TaFe₃Ni₁₂ (#123) / DFT (r2SCAN) / incompressibility 220 GPa
Zr₃S(130) (#86) / r2SCAN+rVV10 / WF 3.31 eV
BaZnO₂ (#152) / r2SCAN+rVV10 / magnetic moment per atom 0.00 μ_B/atom
NiTa₂O₆(110) (#136) / DFT (r2SCAN) / r2SCAN molecular adsorption energy of H₂ -0.26 eV
BeZnGe2As4 (I-42m) / DFT (r2SCAN) / density 5.12 g/cm3 / E_compound − E_competing phases 15 meV atom⁻¹ / cohesion energy 3.29 eV atom⁻¹
Ba3OsN3 (P63/m), (10-11) surface / DFT (r2SCAN) / surface energy per unit area 0.62 J m⁻²
Er₂ZnS₄ (#62) / hybrid DFT (HSE06) (remark: 4f levels left out) / theoretical VBM–CBM gap 3.33 eV
L21 Pd₂ZrIn / DFT (r2SCAN) / E_compound − E_competing phases -28 meV atom⁻¹ / D(E_F) 0.65 per eV per atom
Sc₂Zr₃N₄(312̄) (#12) / DFT (r2SCAN) / WF 2.76 eV
Pt5SnSi (P4/mmm) / DFT (r2SCAN) / modulus of rigidity 76 GPa / Young's modulus 205 GPa
V₆CoSi(312) (#200), spin polarisation off / DFT (r2SCAN) / WF 3.93 eV
Y₆Bi₁₇RhO₃₆ (#1) / DFT (r2SCAN) / incompressibility 48 GPa
V₃N₂ (#167), Nᵢ / DFT (r2SCAN) / E_bind (single N interstitial) 0.75 eV / effective volume of one added nitrogen atom 3.2 Å3 / Δμ_tot of the cell upon incorporation of a single N atom 0.00 μ_B
PuAl₄ (#74) / DFT (r2SCAN) / mean atomic volume 18.8 A^3/atom
C8O4Se2 (Pnnm), (012) surface / r2SCAN+rVV10 / surface energy per unit area 0.24 J m⁻²
Ti₆N (#148) / DFT (r2SCAN) / magnetic moment per atom 0.00 μ_B/atom